Relaxed structures from a DFT study of Ti at the coincidence interface of Ir(111) with N-terminated WC-type TaN(0001)

They can include metastable forms and reference structures, such as a clean host or a free molecule. Learned potentials proposed many of the starting structures, and made any amorphous part.

A periodic cell (Ir92N52Ta39Ti), relaxed in r2SCAN with the first 42 atoms held:
184
Lattice="10.8748 0 0 -5.4374 9.4178 0 -0.4424 0.3898 22.8331" pbc="T T T"
Ta 2.518 2.429 19.241
Ta 5.437 3.144 19.211
Ta 8.373 3.817 19.227
Ta 0.431 4.548 19.25
Ta 3.359 5.335 19.235
Ta 6.307 6.026 19.199
Ta -1.634 6.714 19.235
Ta -3.7 8.926 19.242
Ta 7.546 0.942 19.285
Ta -0.363 1.655 19.287
Ta 1.271 7.481 19.29
Ta 4.24 8.224 19.278
Ta -0.823 9.672 19.267
N 5.052 4.891 20.339
N -2.933 5.482 20.339
N 4.171 2.059 20.404
N 7.041 2.669 20.366
N -0.926 3.288 20.415
N 2.119 4.188 20.413
N -0.013 6.172 20.416
N 3.01 7.044 20.401
N 6.004 7.678 20.366
N -2.02 8.349 20.378
N 9.274 0.473 20.512
N 1.413 1.151 20.454
N 0.789 9.212 20.477
Ir 5.238 0.463 22.201
Ir -0.283 5.341 22.249
Ir -0.427 0.524 22.306
Ir 2.227 0.54 22.324
Ir 7.886 0.484 22.339
Ir 3.841 2.701 22.312
Ir 6.597 2.845 22.31
Ir -1.568 2.986 22.341
Ir 2.414 5.045 22.276
Ir 5.122 5.132 22.324
Ir -3.023 5.276 22.327
Ir 3.671 7.456 22.255
Ir -4.503 7.576 22.338
Ir -1.763 7.695 22.265
Ir 1.035 7.58 22.386
Ir 1.052 2.857 22.463
Ir -1.242 8.75 1.644
Ir 2.865 1.649 1.711
Ir 0.123 1.691 1.721
Ir 5.607 1.654 1.656
Ir 8.319 1.704 1.677
Ir 1.49 4.046 1.703
Ir 4.225 3.992 1.668
Ir 6.939 4.038 1.653
Ir -1.222 4.085 1.686
Ir 2.842 6.347 1.67
Ir -2.604 6.412 1.664
Ir 0.111 6.41 1.676
Ir 5.548 6.36 1.675
Ir -3.994 8.73 1.689
Ir 1.506 8.746 1.68
Ir 4.206 8.728 1.689
Ir 1.495 0.896 3.917
Ir 4.226 0.881 3.878
Ir 6.935 0.887 3.886
Ir 9.638 0.902 3.911
Ir 2.863 3.226 3.879
Ir 5.581 3.232 3.882
Ir 8.287 3.249 3.886
Ir 0.129 3.263 3.915
Ir -1.231 5.612 3.903
Ir 1.499 5.589 3.907
Ir 4.205 5.58 3.891
Ir 6.926 5.593 3.888
Ir 2.856 7.949 3.879
Ir 5.556 7.948 3.906
Ir -2.576 7.959 3.887
Ir 0.148 7.959 3.911
Ir 2.863 0.109 6.109
Ir -1.229 2.475 6.136
Ir 1.49 2.467 6.128
Ir 4.223 2.457 6.122
Ir 6.94 2.461 6.13
Ir -2.601 4.824 6.105
Ir 0.127 4.816 6.143
Ir 2.855 4.81 6.11
Ir 5.576 4.798 6.12
Ir -3.938 7.168 6.098
Ir -1.22 7.166 6.113
Ir 1.495 7.16 6.121
Ir 4.216 7.155 6.109
Ir -5.304 9.516 6.089
Ir 0.15 9.514 6.127
Ir 2.856 9.51 6.122
Ir 0.093 1.702 8.335
Ir 2.856 1.693 8.335
Ir 1.49 4.034 8.345
Ir 6.935 4.024 8.336
Ir 2.855 6.326 8.344
Ir 5.602 6.34 8.326
Ir -2.53 6.421 8.339
Ir 0.162 6.378 8.338
Ir 4.234 8.709 8.312
Ir -3.931 8.762 8.296
Ir -1.176 8.763 8.333
Ir 5.598 1.657 8.353
Ir 8.267 1.653 8.352
Ir 4.209 3.99 8.351
Ir 1.516 8.652 8.386
Ir -1.22 4.058 8.492
Ir 1.435 0.932 10.44
Ir 5.634 7.925 10.449
Ir 9.606 0.821 10.473
Ir 4.227 1.037 10.5
Ir 7.982 3.085 10.531
Ir 2.718 3.284 10.521
Ir 4.407 5.414 10.515
Ir 7.113 5.621 10.522
Ir -1.01 5.913 10.521
Ir 2.968 7.74 10.468
Ir -2.523 8.085 10.451
Ir 6.882 0.646 10.558
Ti -0.028 3.273 10.638
N 2.027 4.056 12.243
N -0.014 6.242 12.237
N 4.228 1.928 12.284
N 7.124 2.696 12.299
N 5.002 4.808 12.3
N 2.898 7.075 12.317
N 0.882 9.215 12.277
N 9.273 0.512 12.408
N 1.252 1.171 12.406
N -0.794 3.354 12.396
N -2.975 5.539 12.351
N 5.836 7.791 12.416
N -2.148 8.404 12.367
Ta 3.326 5.315 13.429
Ta 1.216 7.482 13.429
Ta -0.822 9.645 13.447
Ta 7.537 0.984 13.483
Ta -0.394 1.709 13.547
Ta 2.551 2.417 13.47
Ta 5.447 3.135 13.468
Ta 8.386 3.849 13.502
Ta 0.441 4.596 13.49
Ta 6.244 6.027 13.473
Ta -1.655 6.722 13.461
Ta 4.159 8.205 13.521
Ta -3.741 8.932 13.536
N 2.118 4.109 14.944
N 5.027 4.832 14.945
N 9.204 0.478 15.002
N 1.28 1.208 15
N 4.198 1.926 14.952
N 7.124 2.642 14.963
N -0.818 3.367 15.006
N -2.909 5.531 14.963
N 0.014 6.273 14.951
N 2.929 6.999 14.961
N 5.862 7.717 14.989
N -2.07 8.44 14.975
N 0.837 9.17 14.951
Ta 5.449 3.131 16.346
Ta 3.356 5.311 16.347
Ta 7.541 0.953 16.384
Ta -0.398 1.68 16.404
Ta 2.53 2.413 16.366
Ta 8.383 3.847 16.369
Ta 0.435 4.581 16.368
Ta 6.288 6.029 16.351
Ta -1.652 6.751 16.357
Ta 1.268 7.481 16.363
Ta 4.193 8.203 16.387
Ta -3.741 8.928 16.381
Ta -0.819 9.653 16.362
N 5.024 4.83 17.731
N -2.904 5.54 17.739
N 9.228 0.467 17.813
N 1.288 1.202 17.78
N 4.198 1.929 17.761
N 7.122 2.626 17.76
N -0.817 3.359 17.776
N 2.1 4.108 17.757
N 0.024 6.269 17.774
N 2.93 7.002 17.775
N 5.881 7.722 17.761
N -2.053 8.448 17.761
N 0.854 9.167 17.802

A slab (Ir93N52Ta39Ti), relaxed in r2SCAN with the first 42 atoms held:
185
Lattice="10.8748 0 0 -5.4374 9.4178 0 0 0 33.91" pbc="T T F"
Ta 2.518 2.429 13.333
Ta 5.437 3.144 13.303
Ta 8.373 3.817 13.319
Ta 0.431 4.548 13.342
Ta 3.359 5.335 13.327
Ta 6.307 6.026 13.291
Ta -1.634 6.714 13.327
Ta -3.7 8.926 13.334
Ta 4.614 0.254 13.359
Ta 7.546 0.942 13.377
Ta -0.363 1.655 13.379
Ta 1.271 7.481 13.382
Ta 4.24 8.224 13.37
N 5.052 4.891 14.431
N -2.933 5.482 14.431
N 1.413 1.151 14.546
N 4.171 2.059 14.496
N 7.041 2.669 14.458
N -0.926 3.288 14.507
N 2.119 4.188 14.505
N -0.013 6.172 14.508
N 3.01 7.044 14.493
N 6.004 7.678 14.458
N -2.02 8.349 14.47
N 9.274 0.473 14.604
N 0.789 9.212 14.569
Ir 5.238 0.463 16.293
Ir -0.283 5.341 16.341
Ir 3.671 7.456 16.347
Ir 2.227 0.54 16.417
Ir 7.886 0.484 16.431
Ir 10.448 0.524 16.398
Ir 3.841 2.701 16.404
Ir 6.597 2.845 16.402
Ir -1.568 2.986 16.433
Ir 2.414 5.045 16.368
Ir 5.122 5.132 16.416
Ir -3.023 5.276 16.419
Ir 6.372 7.576 16.43
Ir -1.763 7.695 16.357
Ir 1.035 7.58 16.478
Ir 1.052 2.857 16.555
N 9.226 0.482 6.528
N 1.279 1.205 6.517
N 4.205 1.928 6.51
N 7.135 2.653 6.512
N -0.811 3.378 6.517
N 2.118 4.103 6.511
N 5.044 4.825 6.499
N -2.903 5.549 6.503
N 0.025 6.276 6.519
N 2.954 7.001 6.521
N 5.879 7.722 6.511
N -2.07 8.447 6.514
N 0.858 9.174 6.528
Ta 4.619 0.231 7.511
Ta 7.551 0.958 7.52
Ta -0.394 1.684 7.52
Ta 2.531 2.405 7.506
Ta 5.458 3.126 7.494
Ta 8.393 3.853 7.499
Ta 0.449 4.579 7.508
Ta 3.373 5.303 7.5
Ta 6.297 6.027 7.487
Ta -1.647 6.752 7.5
Ta 1.284 7.479 7.519
Ta 4.206 8.208 7.517
Ta -3.747 8.929 7.505
N 9.227 0.471 9.109
N 1.277 1.196 9.099
N 4.204 1.915 9.089
N 7.136 2.631 9.09
N -0.809 3.36 9.097
N 2.111 4.094 9.091
N 5.038 4.82 9.076
N -2.897 5.538 9.078
N 0.032 6.267 9.096
N 2.949 7.002 9.1
N 5.878 7.726 9.088
N -2.06 8.442 9.091
N 0.866 9.162 9.107
Ta 5.459 3.126 10.446
Ta 6.299 6.028 10.439
Ta 4.627 0.231 10.468
Ta 7.555 0.95 10.481
Ta -0.391 1.675 10.481
Ta 2.531 2.406 10.463
Ta 8.392 3.844 10.452
Ta 0.442 4.574 10.465
Ta 3.365 5.307 10.454
Ta -1.644 6.75 10.454
Ta 1.28 7.476 10.481
Ta 4.209 8.203 10.474
Ta -3.735 8.926 10.46
N 5.034 4.828 11.832
N -2.899 5.535 11.834
N 9.237 0.465 11.908
N 1.288 1.196 11.873
N 4.203 1.928 11.864
N 7.131 2.625 11.858
N -0.815 3.352 11.87
N 2.102 4.104 11.861
N 0.027 6.265 11.881
N 2.942 7.003 11.881
N 5.889 7.721 11.854
N -2.051 8.447 11.861
N 0.861 9.167 11.909
Ir 2.424 2.053 18.638
Ir 5.158 2.053 18.588
Ir 7.868 2.092 18.605
Ir 1.051 4.441 18.623
Ir 3.786 4.39 18.594
Ir 6.496 4.428 18.582
Ir -1.671 4.474 18.609
Ir 2.402 6.744 18.589
Ir -3.052 6.802 18.59
Ir -0.335 6.805 18.61
Ir 5.099 6.753 18.591
Ir -4.439 9.127 18.622
Ir -1.692 9.15 18.572
Ir 1.055 9.144 18.602
Ir 3.758 9.119 18.611
Ir -0.322 2.084 18.653
Ir 1.049 1.29 20.847
Ir 3.769 1.277 20.814
Ir 6.482 1.281 20.818
Ir 9.195 1.284 20.833
Ir 2.414 3.633 20.816
Ir 5.128 3.633 20.823
Ir 7.839 3.64 20.816
Ir -0.311 3.658 20.828
Ir -1.677 6.008 20.82
Ir 1.048 5.995 20.823
Ir 3.762 5.987 20.816
Ir 6.475 5.993 20.815
Ir -3.034 8.349 20.82
Ir 2.399 8.348 20.81
Ir 5.106 8.344 20.829
Ir -0.313 8.353 20.827
Ir 5.132 0.483 23.032
Ir 3.766 2.856 23.049
Ir -0.313 5.21 23.046
Ir 2.384 5.222 23.031
Ir 5.122 5.203 23.049
Ir 7.853 5.22 23.02
Ir 3.759 7.556 23.042
Ir 6.487 7.557 23.05
Ir 2.417 0.507 23.062
Ir 7.839 0.492 23.051
Ir 10.56 0.494 23.074
Ir 1.054 2.861 23.066
Ir 6.484 2.855 23.05
Ir 9.197 2.857 23.053
Ir -1.676 7.574 23.05
Ir 1.038 7.563 23.058
Ir -0.304 2.081 25.238
Ir 2.413 2.075 25.246
Ir 7.83 2.061 25.241
Ir -1.662 4.44 25.228
Ir -3.012 6.784 25.234
Ir 5.113 6.769 25.239
Ir -4.376 9.135 25.239
Ir 3.755 9.123 25.235
Ir 5.126 2.063 25.307
Ir 3.76 4.43 25.3
Ir 6.453 4.405 25.276
Ir 1.041 4.477 25.293
Ir -0.317 6.781 25.293
Ir 2.347 6.77 25.302
Ir -1.63 9.109 25.3
Ir 1.007 9.088 25.312
Ir 1.057 1.294 27.417
Ir 3.721 1.312 27.397
Ir 6.516 1.3 27.399
Ir 9.215 1.313 27.422
Ir -0.344 3.622 27.398
Ir 2.41 3.598 27.395
Ir 7.834 3.607 27.417
Ir -1.797 5.924 27.381
Ir 3.789 6.007 27.396
Ir 6.45 6.002 27.417
Ir -3.066 8.33 27.401
Ir 5.152 8.343 27.42
Ir 2.53 8.416 27.395
Ti 5.121 3.632 27.508

A slab (Ir93N52Ta39Ti), relaxed in r2SCAN with the first 42 atoms held:
185
Lattice="10.8748 0 0 -5.4374 9.4178 0 0 0 33.91" pbc="T T F"
Ta 2.518 2.429 13.333
Ta 5.437 3.144 13.303
Ta 8.373 3.817 13.319
Ta 0.431 4.548 13.342
Ta 3.359 5.335 13.327
Ta 6.307 6.026 13.291
Ta -1.634 6.714 13.327
Ta -3.7 8.926 13.334
Ta 4.614 0.254 13.359
Ta 7.546 0.942 13.377
Ta -0.363 1.655 13.379
Ta 1.271 7.481 13.382
Ta 4.24 8.224 13.37
N 5.052 4.891 14.431
N -2.933 5.482 14.431
N 1.413 1.151 14.546
N 4.171 2.059 14.496
N 7.041 2.669 14.458
N -0.926 3.288 14.507
N 2.119 4.188 14.505
N -0.013 6.172 14.508
N 3.01 7.044 14.493
N 6.004 7.678 14.458
N -2.02 8.349 14.47
N 9.274 0.473 14.604
N 0.789 9.212 14.569
Ir 5.238 0.463 16.293
Ir -0.283 5.341 16.341
Ir 3.671 7.456 16.347
Ir 2.227 0.54 16.417
Ir 7.886 0.484 16.431
Ir 10.448 0.524 16.398
Ir 3.841 2.701 16.404
Ir 6.597 2.845 16.402
Ir -1.568 2.986 16.433
Ir 2.414 5.045 16.368
Ir 5.122 5.132 16.416
Ir -3.023 5.276 16.419
Ir 6.372 7.576 16.43
Ir -1.763 7.695 16.357
Ir 1.035 7.58 16.478
Ir 1.052 2.857 16.555
N 9.226 0.483 6.527
N 1.279 1.205 6.517
N 4.205 1.928 6.51
N 7.135 2.653 6.512
N -0.811 3.379 6.517
N 2.118 4.103 6.511
N 5.044 4.825 6.499
N -2.903 5.549 6.502
N 0.025 6.276 6.518
N 2.954 7.001 6.521
N 5.879 7.722 6.51
N -2.07 8.447 6.513
N 0.858 9.174 6.527
Ta 4.619 0.231 7.51
Ta 7.551 0.957 7.52
Ta -0.394 1.684 7.52
Ta 2.531 2.405 7.506
Ta 5.459 3.126 7.494
Ta 8.393 3.853 7.498
Ta 0.45 4.579 7.508
Ta 3.373 5.303 7.5
Ta 6.297 6.027 7.487
Ta -1.647 6.752 7.499
Ta 1.284 7.479 7.519
Ta 4.206 8.209 7.516
Ta -3.747 8.929 7.505
N 9.227 0.471 9.108
N 1.277 1.196 9.098
N 4.204 1.915 9.089
N 7.136 2.632 9.09
N -0.809 3.36 9.096
N 2.112 4.094 9.09
N 5.038 4.82 9.076
N -2.897 5.538 9.078
N 0.032 6.268 9.096
N 2.949 7.003 9.1
N 5.878 7.726 9.088
N -2.06 8.442 9.091
N 0.866 9.162 9.107
Ta 5.459 3.126 10.446
Ta 6.299 6.028 10.439
Ta 4.627 0.231 10.468
Ta 7.555 0.95 10.48
Ta -0.391 1.675 10.481
Ta 2.531 2.406 10.462
Ta 8.392 3.844 10.452
Ta 0.442 4.574 10.464
Ta 3.365 5.307 10.454
Ta -1.644 6.749 10.454
Ta 1.28 7.477 10.481
Ta 4.209 8.203 10.474
Ta -3.735 8.926 10.46
N 5.034 4.828 11.832
N -2.899 5.535 11.834
N 9.237 0.465 11.908
N 1.288 1.196 11.873
N 4.203 1.928 11.863
N 7.131 2.625 11.857
N -0.815 3.352 11.87
N 2.103 4.104 11.861
N 0.027 6.265 11.88
N 2.942 7.003 11.88
N 5.889 7.721 11.854
N -2.052 8.447 11.861
N 0.861 9.167 11.909
Ir 2.423 2.053 18.636
Ir 5.156 2.051 18.585
Ir 7.867 2.094 18.605
Ir 1.047 4.442 18.624
Ir 3.784 4.39 18.592
Ir 6.495 4.429 18.581
Ir -1.669 4.474 18.609
Ir 2.4 6.743 18.593
Ir -3.051 6.803 18.59
Ir -0.335 6.804 18.608
Ir 5.098 6.753 18.59
Ir -4.438 9.127 18.628
Ir -1.693 9.149 18.57
Ir 1.055 9.142 18.604
Ir 3.757 9.119 18.61
Ir -0.323 2.088 18.653
Ir 1.045 1.285 20.838
Ir 3.771 1.277 20.809
Ir 6.48 1.28 20.815
Ir 9.191 1.286 20.831
Ir 2.414 3.634 20.815
Ir 5.13 3.633 20.816
Ir 7.841 3.643 20.816
Ir -0.312 3.658 20.836
Ir -1.679 6.004 20.832
Ir 1.051 5.993 20.838
Ir 3.759 5.983 20.815
Ir 6.478 5.991 20.812
Ir 2.397 8.347 20.813
Ir 5.107 8.343 20.82
Ir -3.037 8.351 20.814
Ir -0.312 8.352 20.835
Ir 5.129 0.492 23.044
Ir 1.056 2.844 23.04
Ir 3.768 2.859 23.048
Ir 6.482 2.858 23.047
Ir 5.122 5.205 23.046
Ir 7.844 5.216 23.049
Ir -1.694 7.585 23.036
Ir 3.771 7.562 23.017
Ir 6.485 7.561 23.043
Ir 2.411 0.511 23.053
Ir 7.842 0.49 23.052
Ir 10.561 0.493 23.061
Ir 9.199 2.855 23.058
Ir -0.314 5.206 23.062
Ir 2.396 5.214 23.056
Ir 1.037 7.566 23.075
Ir -0.3 2.073 25.235
Ir -1.667 4.429 25.238
Ir -3.009 6.795 25.239
Ir 5.112 6.762 25.236
Ir -4.385 9.147 25.244
Ir 3.764 9.127 25.226
Ir 2.423 2.087 25.258
Ir 5.123 2.073 25.279
Ir 7.825 2.06 25.253
Ir 3.78 4.418 25.305
Ir 6.454 4.411 25.286
Ir 1.045 4.465 25.296
Ir -0.316 6.798 25.347
Ir 2.355 6.778 25.3
Ir -1.642 9.114 25.276
Ir 1.015 9.104 25.297
Ir 3.807 1.249 27.382
Ir 1.071 1.31 27.42
Ir 6.447 1.266 27.392
Ir 9.204 1.297 27.429
Ir -0.343 3.638 27.421
Ir 7.86 3.606 27.4
Ir 2.395 3.674 27.396
Ir -1.763 5.923 27.384
Ir 3.747 5.985 27.401
Ir 6.469 6.03 27.402
Ti 0.97 6.052 27.445
Ir -3.076 8.342 27.396
Ir 5.131 8.342 27.421
Ir 2.501 8.388 27.404

A slab (Ir93N52Ta39Ti), relaxed in r2SCAN with the first 42 atoms held:
185
Lattice="10.8748 0 0 -5.4374 9.4178 0 0 0 33.91" pbc="T T F"
Ta 2.518 2.429 13.333
Ta 5.437 3.144 13.303
Ta 8.373 3.817 13.319
Ta 0.431 4.548 13.342
Ta 3.359 5.335 13.327
Ta 6.307 6.026 13.291
Ta -1.634 6.714 13.327
Ta -3.7 8.926 13.334
Ta 4.614 0.254 13.359
Ta 7.546 0.942 13.377
Ta -0.363 1.655 13.379
Ta 1.271 7.481 13.382
Ta 4.24 8.224 13.37
N 5.052 4.891 14.431
N -2.933 5.482 14.431
N 1.413 1.151 14.546
N 4.171 2.059 14.496
N 7.041 2.669 14.458
N -0.926 3.288 14.507
N 2.119 4.188 14.505
N -0.013 6.172 14.508
N 3.01 7.044 14.493
N 6.004 7.678 14.458
N -2.02 8.349 14.47
N 9.274 0.473 14.604
N 0.789 9.212 14.569
Ir 5.238 0.463 16.293
Ir -0.283 5.341 16.341
Ir 3.671 7.456 16.347
Ir 2.227 0.54 16.417
Ir 7.886 0.484 16.431
Ir 10.448 0.524 16.398
Ir 3.841 2.701 16.404
Ir 6.597 2.845 16.402
Ir -1.568 2.986 16.433
Ir 2.414 5.045 16.368
Ir 5.122 5.132 16.416
Ir -3.023 5.276 16.419
Ir 6.372 7.576 16.43
Ir -1.763 7.695 16.357
Ir 1.035 7.58 16.478
Ir 1.052 2.857 16.555
Ti 1.693 5.794 5.432
N 2.086 4.229 6.376
N 0.147 6.232 6.38
N 2.849 6.911 6.381
N 9.174 0.452 6.495
N 1.276 1.227 6.503
N 4.198 1.971 6.478
N 7.129 2.655 6.488
N -0.819 3.35 6.521
N 5.056 4.834 6.507
N -2.861 5.533 6.464
N 5.854 7.695 6.489
N -2.056 8.419 6.497
N 0.839 9.185 6.534
Ta 6.345 6.052 7.446
Ta 4.561 0.249 7.48
Ta 7.557 0.961 7.496
Ta -0.388 1.627 7.501
Ta 2.514 2.43 7.55
Ta 5.445 3.117 7.482
Ta 8.387 3.866 7.476
Ta -1.611 6.755 7.544
Ta -3.756 8.936 7.492
Ta 0.373 4.502 7.592
Ta 3.468 5.282 7.588
Ta 1.25 7.577 7.603
Ta 4.204 8.191 7.556
N 9.25 0.463 9.1
N 1.286 1.2 9.1
N 4.185 1.906 9.078
N 7.136 2.631 9.079
N -0.806 3.371 9.12
N 2.112 4.089 9.059
N 5.026 4.81 9.105
N -2.9 5.563 9.064
N 0.023 6.272 9.064
N 2.958 7.003 9.064
N 5.87 7.743 9.089
N -2.062 8.435 9.09
N 0.877 9.155 9.136
Ta 5.458 3.122 10.444
Ta 8.389 3.846 10.448
Ta 6.297 6.031 10.432
Ta 4.627 0.229 10.463
Ta 7.56 0.95 10.476
Ta -0.388 1.676 10.479
Ta 2.531 2.403 10.46
Ta 0.44 4.576 10.471
Ta 3.365 5.305 10.462
Ta -1.647 6.752 10.451
Ta 1.283 7.477 10.487
Ta 4.213 8.204 10.47
Ta -3.735 8.927 10.457
N 5.038 4.827 11.832
N -2.901 5.535 11.831
N 9.236 0.464 11.906
N 1.287 1.198 11.872
N 4.203 1.928 11.861
N 7.132 2.626 11.854
N -0.819 3.352 11.87
N 2.102 4.104 11.863
N 0.027 6.266 11.882
N 2.943 7.003 11.883
N 5.889 7.719 11.852
N -2.049 8.447 11.86
N 0.862 9.17 11.909
Ir 2.423 2.053 18.637
Ir 5.157 2.052 18.585
Ir 7.867 2.093 18.605
Ir 1.048 4.442 18.623
Ir 3.784 4.391 18.592
Ir 6.496 4.429 18.581
Ir -1.669 4.474 18.61
Ir 2.401 6.744 18.591
Ir -3.051 6.804 18.591
Ir -0.337 6.805 18.605
Ir 5.099 6.753 18.592
Ir -4.439 9.128 18.623
Ir -1.694 9.149 18.572
Ir 1.054 9.142 18.603
Ir 3.758 9.119 18.612
Ir -0.322 2.085 18.655
Ir 1.048 1.29 20.845
Ir 3.77 1.276 20.81
Ir 6.48 1.279 20.814
Ir 9.194 1.284 20.831
Ir 2.413 3.634 20.812
Ir 5.13 3.634 20.814
Ir 7.841 3.643 20.814
Ir -0.312 3.659 20.834
Ir -1.68 6.007 20.829
Ir 1.048 5.995 20.83
Ir 3.759 5.986 20.813
Ir 6.478 5.994 20.813
Ir -3.033 8.349 20.826
Ir 2.397 8.346 20.81
Ir 5.105 8.343 20.826
Ir -0.315 8.353 20.833
Ir 5.131 0.495 23.044
Ir 7.842 0.493 23.044
Ir 3.768 2.859 23.042
Ir 6.482 2.858 23.043
Ir 2.393 5.215 23.045
Ir 5.122 5.202 23.041
Ir 7.842 5.214 23.044
Ir 3.762 7.558 23.035
Ir 6.485 7.558 23.05
Ir 2.414 0.511 23.056
Ir 10.56 0.495 23.068
Ir 1.054 2.858 23.062
Ir 9.197 2.855 23.054
Ir -0.314 5.206 23.06
Ir -1.681 7.577 23.063
Ir 1.04 7.565 23.068
Ir -0.3 2.072 25.234
Ir 7.818 2.06 25.238
Ir -1.661 4.434 25.235
Ir -3.017 6.79 25.241
Ir 5.105 6.761 25.236
Ir -4.381 9.145 25.234
Ir 3.759 9.127 25.225
Ir 2.423 2.08 25.254
Ir 5.124 2.074 25.272
Ir 3.767 4.424 25.27
Ir 6.45 4.406 25.276
Ir 1.039 4.47 25.287
Ir -0.314 6.783 25.293
Ir 2.35 6.776 25.285
Ir -1.637 9.113 25.291
Ir 1.013 9.091 25.295
Ir 1.076 1.305 27.417
Ir 3.8 1.291 27.379
Ir 6.443 1.277 27.384
Ir 9.208 1.297 27.416
Ir -0.347 3.606 27.392
Ir 7.856 3.604 27.386
Ir 2.426 3.673 27.376
Ir -1.805 5.92 27.382
Ir 3.737 5.959 27.381
Ir 6.458 6.025 27.386
Ir -3.082 8.337 27.395
Ir 5.133 8.347 27.414
Ir 2.518 8.413 27.384

A slab (Ir92N52Ta39Ti), relaxed in r2SCAN with the first 42 atoms held:
184
Lattice="10.8748 0 0 -5.4374 9.4178 0 0 0 33.91" pbc="T T F"
Ta 2.518 2.429 13.333
Ta 5.437 3.144 13.303
Ta 8.373 3.817 13.319
Ta 0.431 4.548 13.342
Ta 3.359 5.335 13.327
Ta 6.307 6.026 13.291
Ta -1.634 6.714 13.327
Ta -3.7 8.926 13.334
Ta 4.614 0.254 13.359
Ta 7.546 0.942 13.377
Ta -0.363 1.655 13.379
Ta 1.271 7.481 13.382
Ta 4.24 8.224 13.37
N 5.052 4.891 14.431
N -2.933 5.482 14.431
N 1.413 1.151 14.546
N 4.171 2.059 14.496
N 7.041 2.669 14.458
N -0.926 3.288 14.507
N 2.119 4.188 14.505
N -0.013 6.172 14.508
N 3.01 7.044 14.493
N 6.004 7.678 14.458
N -2.02 8.349 14.47
N 9.274 0.473 14.604
N 0.789 9.212 14.569
Ir 5.238 0.463 16.293
Ir -0.283 5.341 16.341
Ir 3.671 7.456 16.347
Ir 2.227 0.54 16.417
Ir 7.886 0.484 16.431
Ir 10.448 0.524 16.398
Ir 3.841 2.701 16.404
Ir 6.597 2.845 16.402
Ir -1.568 2.986 16.433
Ir 2.414 5.045 16.368
Ir 5.122 5.132 16.416
Ir -3.023 5.276 16.419
Ir 6.372 7.576 16.43
Ir -1.763 7.695 16.357
Ir 1.035 7.58 16.478
Ir 1.052 2.857 16.555
N 9.226 0.483 6.528
N 1.278 1.205 6.518
N 4.205 1.928 6.51
N 7.135 2.653 6.513
N -0.811 3.378 6.517
N 2.118 4.103 6.511
N 5.044 4.825 6.5
N -2.903 5.549 6.503
N 0.025 6.276 6.519
N 2.953 7.001 6.522
N 5.879 7.722 6.511
N -2.07 8.447 6.514
N 0.858 9.174 6.528
Ta 4.619 0.231 7.511
Ta 7.551 0.958 7.52
Ta -0.394 1.684 7.52
Ta 2.531 2.405 7.507
Ta 5.458 3.126 7.494
Ta 8.393 3.853 7.499
Ta 0.45 4.579 7.509
Ta 3.373 5.303 7.5
Ta 6.297 6.027 7.487
Ta -1.647 6.752 7.5
Ta 1.284 7.479 7.52
Ta 4.206 8.209 7.517
Ta -3.747 8.929 7.506
N 9.227 0.471 9.109
N 1.277 1.196 9.099
N 4.204 1.915 9.089
N 7.136 2.631 9.09
N -0.809 3.36 9.097
N 2.112 4.094 9.091
N 5.038 4.82 9.076
N -2.897 5.538 9.078
N 0.032 6.267 9.097
N 2.948 7.003 9.101
N 5.878 7.726 9.088
N -2.06 8.442 9.091
N 0.866 9.162 9.108
Ta 5.459 3.126 10.446
Ta 6.299 6.028 10.439
Ta 4.627 0.231 10.468
Ta 7.555 0.95 10.481
Ta -0.391 1.675 10.481
Ta 2.531 2.406 10.463
Ta 8.392 3.844 10.453
Ta 0.442 4.574 10.465
Ta 3.365 5.307 10.454
Ta -1.644 6.749 10.454
Ta 1.28 7.476 10.481
Ta 4.209 8.203 10.474
Ta -3.735 8.926 10.461
N 5.034 4.828 11.832
N -2.899 5.535 11.835
N 9.237 0.465 11.908
N 1.288 1.196 11.873
N 4.203 1.928 11.863
N 7.131 2.625 11.857
N -0.815 3.352 11.87
N 2.102 4.104 11.861
N 0.027 6.265 11.88
N 2.942 7.003 11.881
N 5.889 7.721 11.854
N -2.051 8.447 11.861
N 0.861 9.168 11.909
Ir 5.158 2.05 18.588
Ir -0.324 2.085 18.649
Ir 2.418 2.051 18.642
Ir 7.869 2.093 18.603
Ir 1.045 4.443 18.623
Ir 3.783 4.395 18.594
Ir 6.496 4.428 18.582
Ir -1.671 4.474 18.611
Ir 2.399 6.745 18.588
Ir -3.052 6.804 18.592
Ir -0.338 6.806 18.604
Ir 5.1 6.754 18.588
Ir -4.44 9.126 18.619
Ir -1.696 9.147 18.572
Ir 1.052 9.141 18.6
Ir 3.755 9.118 18.616
Ir 1.054 1.293 20.831
Ir 3.769 1.277 20.811
Ir 6.473 1.284 20.799
Ir 9.192 1.281 20.833
Ir 2.412 3.635 20.814
Ir 5.131 3.635 20.816
Ir 7.841 3.64 20.816
Ir -0.313 3.657 20.835
Ir -1.681 6.007 20.831
Ir 1.05 5.995 20.828
Ir 3.759 5.978 20.797
Ir 6.475 5.995 20.814
Ir -3.036 8.35 20.827
Ir 2.399 8.348 20.816
Ir 5.101 8.344 20.828
Ir -0.314 8.355 20.833
Ir 5.131 0.496 23.041
Ir 3.766 2.858 23.042
Ir 6.485 2.855 23.047
Ir 2.393 5.216 23.042
Ir 5.121 5.207 23.044
Ir 7.836 5.213 23.048
Ir 3.76 7.565 23.047
Ir 2.41 0.511 23.062
Ir 7.848 0.487 23.06
Ir 10.558 0.494 23.062
Ir 9.197 2.843 23.054
Ir 1.052 2.855 23.067
Ir -0.312 5.205 23.062
Ir -1.681 7.581 23.066
Ir 1.048 7.572 23.067
Ir 6.475 7.565 23.05
Ir 7.825 2.049 25.24
Ir -0.312 2.055 25.237
Ir -1.659 4.427 25.23
Ir -3.023 6.797 25.236
Ir 5.093 6.777 25.237
Ir -4.403 9.144 25.237
Ir 2.42 2.08 25.256
Ir 5.124 2.073 25.26
Ir 3.766 4.427 25.259
Ir 6.451 4.408 25.27
Ir 1.041 4.475 25.284
Ir -0.307 6.788 25.288
Ir 2.365 6.782 25.275
Ir -1.631 9.113 25.29
Ir 1.026 9.103 25.284
Ti 3.784 9.146 25.311
Ir 1.067 1.3 27.418
Ir 3.804 1.293 27.371
Ir 6.455 1.279 27.377
Ir 9.212 1.291 27.425
Ir -0.331 3.625 27.385
Ir 7.86 3.62 27.379
Ir 2.428 3.676 27.369
Ir -1.797 5.927 27.37
Ir 3.743 5.971 27.375
Ir 6.47 6.023 27.378
Ir -3.058 8.343 27.389
Ir 2.52 8.416 27.36
Ir 5.13 8.356 27.423
